* AuNi₂Sn in I4/mmm, (101) surface, film 8.8 angstroms in thickness: r2SCAN meta-GGA work function 4.70 eV
* BaInSr, (110)-oriented film, thickness ~14 Å, Ca replacing the outermost Ba atoms: HISS density of states within about 0.2 eV of the Fermi level 1.114 states/eV per atom